Computed values

AlGaAsSb (R3m, rhombohedral), -2% isotropic strain within the (0001) plane by PBE => V/N 26 A^3/atom
MnBi2GeTe5 (P3m1, trigonal) by LDA (remark: doubtful: it includes the strain energy of another functional's geometry) => heat of formation 0.0 eV per atom
wurtzite HgTe (P63mc), +0.75% biaxial strain in the (11-20) plane by Stillinger-Weber (force field) => strain energy per atom 0.729 meV atom⁻¹, direction-averaged in-plane stress σip (positive for tension) 0.461 GPa
MnCoS (F-43m) by PBEsol => density of states within about 0.2 eV of the Fermi energy 0.626 states/eV per atom, avg. Fermi velocity vF 2.461 10⁵ m/s, degree of spin polarisation around EF 99.45 %, G_Hill 19.08 GPa, VRH Young's modulus 55.08 GPa, C11 192.1 GPa
Sn2TiSe6 (C2/m, monoclinic) by LAK (remark: doubtful: it includes the strain energy of another functional's geometry) => heat of formation -0.6 eV per atom
CaSi6N8 (Imm2, orthorhombic) by PET-MAD-S 1.6 (machine-learned potential) => lowest Γ-point phonon frequency excluding acoustic modes (imaginary reported as negative) 73.61 cm^-1
Cu3MgO4 (P3m1, trigonal) by BLYP => N(EF) 1.067 states/eV per atom
Zn3K2N2Te (P6/mmm, hexagonal), at p = 1 GPa by LDA => V/N 23 A^3/atom
VTiO4 (I-4m2, tetragonal), +1% strain along the [001] axis, no transverse cell relaxation by PBE+U => density of states within about 0.2 eV of the Fermi energy 0.602 states/eV per atom, degree of spin polarisation around EF 100 %, highest spin magnetic moment among all atomic sites 1.126 μ_B
MoRe3O12 (P4/mmm, tetragonal) by r2SCAN => V/N 13 A^3/atom
AlGaSc2Se6 (R3, rhombohedral) by PBEsol => V/N 23 A^3/atom
Ga2AlSb3 (P3m1) by r2SCAN+D3(BJ) => V/N 29 A^3/atom
full-Heusler AlFe2Ta by PET-OMat-S (machine-learned potential) => V/N 13 A^3/atom
WAlN2 (P3m1) by revPBE (remark: doubtful: it includes the strain energy of another functional's geometry) => heat of formation -0.4 eV per atom
ordered Sc0.25Ga0.75N (P-6m2, hexagonal) by PBEsol => computed direct gap Eg,dir 0.827 eV
SnGeSi2O8 (Imm2), +1.2% biaxial strain in the (100) plane by LDA => computed direct gap Eg,dir 2.332 eV